At the PET-MAD-S 1.6 (machine-learned potential) level, Mg3Zr3Sc (Cmcm) shows a θD^el of 244.4 K.
At the PET-OMAD-S (machine-learned potential) level, Zn2Sn2PBi3 (C2) shows a θD^el of 167.8 K.
At the r²SCAN level, Mg4Ga2BiSbN8 (Pm) shows a θD^el of 499.5 K.
According to GGA-PBEsol, LaBiO2Se (P2_1/m) has a θD^el of 200.6 K.
At the GGA-PBEsol level, VTaC2 (C2/m) shows a θD^el of 689.2 K.
At the GGA-PBEsol level, SrCuBi (P-6m2) shows a θD^el of 213.4 K.
At the r²SCAN level, Co2ZrGe2 (Fmmm) shows a θD^el of 456.7 K.
At the GGA-PBEsol level, MgYPd5As2 (P4/mmm) shows a θD^el of 250.1 K.
At the GGA-PBEsol level, In2AsSb (Pmc2_1) shows a θD^el of 210.7 K.
According to PET-OMat-S (machine-learned potential), Sc4Te3Se (Pm-3m) has a θD^el of 240.0 K.
At the GGA-PBEsol level, CrMn2Si (P4/mmm) shows a θD^el of 636.5 K.
At the GGA-PBEsol level, NiZn13 (C2/m) shows a θD^el of 215.1 K.
According to GGA-PBEsol, La2Ir2Al3 (C2/m) has a θD^el of 280.2 K.
According to GGA-PBEsol, BaNi3Ga2 (P-1) has a θD^el of 253.0 K.
According to PET-MAD-S 1.6 (machine-learned potential), Sr5SnS6 (C2/m) has a θD^el of 328.7 K.
According to PET-OMat-S (machine-learned potential), InAl3P3As (Pm) has a θD^el of 406.9 K.
According to GGA-PBEsol, ScIn2Al2N5 (Cm) has a θD^el of 508.0 K.
At the GGA-PBEsol level, Ni5GeAs2 (Immm) shows a θD^el of 384.0 K.
According to MACE-MPA-0+D3(BJ) (machine-learned potential), CsAu2As (Cmcm) has a θD^el of 92.91 K.
At the MACE-MPA-0 (machine-learned potential) level, Ta4V4Fe3Co (P4/nbm) shows a θD^el of 312.9 K.
At the GGA-PBEsol level, BaZrP2 (C2/m) shows a θD^el of 340.7 K.
According to GGA-PBEsol, Ca2LuSbO6 (R-3) has a θD^el of 505.6 K.
According to GGA-PBEsol, BaInP (Pnma) has a θD^el of 234.7 K.
At the GGA-PBEsol level, TiMoGe2Si2 (F222) shows a θD^el of 552.9 K.
At the BEEF-vdW level, Al2SnTe (I-42d) shows a θD^el of 250.6 K.
According to r²SCAN, Ca3MgC6 (Pm) has a θD^el of 396.9 K.
According to PET-OMat-S (machine-learned potential), Fe2Co3Si3 (Amm2) has a θD^el of 536.5 K.
According to HSE, AlInN2 (P4/mmm) has a θD^el of 704.4 K.
According to GGA-PBEsol, HfCoNiIn (F-43m) has a θD^el of 318.2 K.
According to r²SCAN, Mg6SeS2Te3 (P31m) has a θD^el of 242.8 K.
At the MACE-MPA-0 (machine-learned potential) level, SnGe4Si (Cm) shows a θD^el of 293.9 K.
According to GGA-PBEsol, NbRuAu (Cmcm) has a θD^el of 302.9 K.